First-principles data

Q: What does r2SCAN+U give for Ca2MnTaO6 in #2?
A: The volume is 12 Å³/atom.

Q: What does r2SCAN meta-GGA give for TaV2InC2 in #194?
A: The elastic constant (C11) is 368 GPa, the elastic constant (C12) is 76.0 GPa, the elastic constant (C13) is 103 GPa, the elastic constant (C33) is 326 GPa and the elastic constant (C44) is 115 GPa.